PBEsol+DMFT predicts that the neutral Ta vacancy (site 1 of 3) in Ta3MoC2 (space group No. 156) (24-atom supercell) has a largest long-lived d-shell local moment in the paramagnetic state of 0.117 μ_B and a maximum instantaneous local moment of a d shell of 1.761 μ_B.
PBEsol+DMFT gives MoPtNi2 (100) (space group No. 119) (thickness t = 3.6 Å) a largest long-lived d-shell local moment in the paramagnetic state of 0.355 μ_B, a maximum instantaneous local moment of a d shell of 1.893 μ_B and a quasiparticle mass renormalization of 1.438.
PBEsol+DMFT gives a neutral S vacancy (next to 3 Sb) in CrSb3S8 (space group R-3m) (24-atom cell) a largest long-lived d-shell local moment in the paramagnetic state of 2.496 μ_B and a maximum instantaneous local moment of a d shell of 2.933 μ_B.
PBEsol+DMFT gives Ru2RhCo5 (space group P3m1) a largest long-lived d-shell local moment in the paramagnetic state of 0.870 μ_B and a maximum instantaneous local moment of a d shell of 1.678 μ_B.
PBEsol+DMFT predicts that Cl substituting for O (site 1 of 2) in Cu4O3 (space group I41/amd) (1 in 12) has a largest long-lived d-shell local moment in the paramagnetic state of 0.761 μ_B and a maximum instantaneous local moment of a d shell of 0.940 μ_B.
PBEsol+DMFT predicts that SrNbO3 (001) (space group No. 62) (thickness t = 5.7 Å) has a largest long-lived d-shell local moment in the paramagnetic state of 0.300 μ_B, a maximum instantaneous local moment of a d shell of 1.486 μ_B and a quasiparticle mass renormalization of 1.362.
PBEsol+DMFT predicts that the (100) surface of AgNiO2 (space group C2/m) (5.2 Å film) has a largest long-lived d-shell local moment in the paramagnetic state of 1.100 μ_B and a maximum instantaneous local moment of a d shell of 1.419 μ_B.
PBEsol+DMFT gives Ni4Zn (space group No. 87) a largest long-lived d-shell local moment in the paramagnetic state of 0.221 μ_B, a maximum instantaneous local moment of a d shell of 0.999 μ_B and a quasiparticle mass renormalization of 2.033.
PBEsol+DMFT predicts that Fe3PtNi2 (space group No. 51) has a largest long-lived d-shell local moment in the paramagnetic state of 2.359 μ_B and a maximum instantaneous local moment of a d shell of 2.664 μ_B.
PBEsol+DMFT gives a neutral Fe antisite on the Ir site in Hf2FeIr (space group No. 123) (32-atom supercell) a largest long-lived d-shell local moment in the paramagnetic state of 0.900 μ_B and a maximum instantaneous local moment of a d shell of 1.843 μ_B.
PBEsol+DMFT gives Heusler Co2FeSi a largest long-lived d-shell local moment in the paramagnetic state of 2.521 μ_B and a maximum instantaneous local moment of a d shell of 2.726 μ_B.
PBEsol+DMFT gives SrRu2O6 (space group No. 162) a largest long-lived d-shell local moment in the paramagnetic state of 0.787 μ_B and a maximum instantaneous local moment of a d shell of 1.854 μ_B.
PBEsol+DMFT predicts that Bi substituting for Ni in NiRh2S4 (space group I41/amd) (1 in 4) has a largest long-lived d-shell local moment in the paramagnetic state of 0.280 μ_B and a maximum instantaneous local moment of a d shell of 1.210 μ_B.
PBEsol+DMFT predicts that a Ge atom occupying a Si lattice site (next to 6 Co, 1 Fe and 6 Si) in FeCo3Si4 (space group No. 146) (substituted fraction x = 1/16) has a largest long-lived d-shell local moment in the paramagnetic state of 0.394 μ_B and a maximum instantaneous local moment of a d shell of 1.650 μ_B.
PBEsol+DMFT predicts that the (110) surface of MoNiAu2 (space group P4mm) (3.9 Å film) has a largest long-lived d-shell local moment in the paramagnetic state of 0.227 μ_B and a maximum instantaneous local moment of a d shell of 1.853 μ_B.
PBEsol+DMFT gives Pt substituting for Fe in LiLa2FeO6 (space group R-3) (1 in 4) (remark: not the ground state) a largest long-lived d-shell local moment in the paramagnetic state of 2.840 μ_B and a maximum instantaneous local moment of a d shell of 3.108 μ_B.
PBEsol+DMFT predicts that the (010) surface of Co3Si (space group Cmcm) (3.7 Å film) has a largest long-lived d-shell local moment in the paramagnetic state of 1.639 μ_B and a maximum instantaneous local moment of a d shell of 1.865 μ_B.
PBEsol+DMFT predicts that T′-lanthanum copper oxide (space group No. 139) has a largest long-lived d-shell local moment in the paramagnetic state of 0.166 μ_B and a maximum instantaneous local moment of a d shell of 0.742 μ_B.
PBEsol+DMFT gives MgRh2In (110) (space group No. 225) (thickness t = 4.4 Å) a largest long-lived d-shell local moment in the paramagnetic state of 0.144 μ_B, a maximum instantaneous local moment of a d shell of 1.104 μ_B and a quasiparticle mass renormalization of 1.260.
PBEsol+DMFT predicts that Fe5GaAl2 (space group No. 139) has a largest long-lived d-shell local moment in the paramagnetic state of 2.161 μ_B and a maximum instantaneous local moment of a d shell of 2.498 μ_B.
PBEsol+DMFT predicts that PdSn (10-10) (space group No. 194) (thickness t = 3.5 Å) has a largest long-lived d-shell local moment in the paramagnetic state of 0.014 μ_B, a maximum instantaneous local moment of a d shell of 0.658 μ_B and a quasiparticle mass renormalization of 1.009.
PBEsol+DMFT gives PdNi2Sn4 (001) (space group No. 12) (thickness t = 5.1 Å) a largest long-lived d-shell local moment in the paramagnetic state of 0.069 μ_B, a maximum instantaneous local moment of a d shell of 0.953 μ_B and a quasiparticle mass renormalization of 1.143.
PBEsol+DMFT gives Ti2VO4 (space group No. 43) a largest long-lived d-shell local moment in the paramagnetic state of 1.600 μ_B, a maximum instantaneous local moment of a d shell of 2.183 μ_B and a quasiparticle mass renormalization of 4.123.
PBEsol+DMFT predicts that a (0001) surface slab of Y4Ru2Ag (ca. 8 Å thick, in the ordered crystal's own setting, outermost Y sites occupied by Er) has a largest long-lived d-shell local moment in the paramagnetic state of 0.063 μ_B, a maximum instantaneous local moment of a d shell of 1.456 μ_B and a quasiparticle mass renormalization of 1.042.
PBEsol+DMFT gives a neutral Ga antisite on the Co site in Sc3RuCo2Ga3 (space group No. 157) (27-atom supercell) a largest long-lived d-shell local moment in the paramagnetic state of 0.304 μ_B and a maximum instantaneous local moment of a d shell of 1.455 μ_B.
PBEsol+DMFT predicts that Zn substituting for Co (site 2 of 6) in FeCo2Ni (space group P3m1) (16.7% Zn) has a largest long-lived d-shell local moment in the paramagnetic state of 1.576 μ_B and a maximum instantaneous local moment of a d shell of 2.280 μ_B.
PBEsol+DMFT predicts that a nanosheet of GeTiSe3 (space group No. 148) (1-layer-thick film) has a largest long-lived d-shell local moment in the paramagnetic state of 0.451 μ_B, a maximum instantaneous local moment of a d shell of 1.548 μ_B and a quasiparticle mass renormalization of 1.503.
PBEsol+DMFT gives a (110) surface slab of RhCo (≈9-Å-thick layer, film plane {100} in the underlying cubic frame) a largest long-lived d-shell local moment in the paramagnetic state of 1.339 μ_B, a maximum instantaneous local moment of a d shell of 1.835 μ_B and a quasiparticle mass renormalization of 2.410.
PBEsol+DMFT predicts that a Sn atom occupying a Sb lattice site in Ba3MnSb2O9 (space group No. 164) (substituted fraction x = 1/4) has a largest long-lived d-shell local moment in the paramagnetic state of 4.751 μ_B and a maximum instantaneous local moment of a d shell of 4.777 μ_B.
PBEsol+DMFT predicts that Hf4Cr3C2N5 (space group No. 160) has a largest long-lived d-shell local moment in the paramagnetic state of 2.617 μ_B and a maximum instantaneous local moment of a d shell of 2.994 μ_B.
PBEsol+DMFT predicts that a Cl atom occupying an O lattice site (4-fold site) in KCrS2O8 (space group No. 147) (substituted fraction x = 1/24) has a largest long-lived d-shell local moment in the paramagnetic state of 2.966 μ_B and a maximum instantaneous local moment of a d shell of 3.100 μ_B.
PBEsol+DMFT predicts that TiNbCo5Al (space group No. 123) has a largest long-lived d-shell local moment in the paramagnetic state of 0.417 μ_B and a maximum instantaneous local moment of a d shell of 1.736 μ_B.